Within r²SCAN, Si substituting for C in Na2MgC2O6 (space group R-3) (1 in 8) is found to have a lattice parameter a of 4.973 Å, a lattice parameter c of 16.20 Å, an average bond length at the dopant site (3 nearest neighbors) of 1.562 Å and a change in cell volume per atom of 2.203 %.

Sr2Rh4Ga3Sn (space group P-4m2) was studied in r²SCAN, where its lattice parameter a equals 4.393 Å and its lattice parameter c equals 10.24 Å.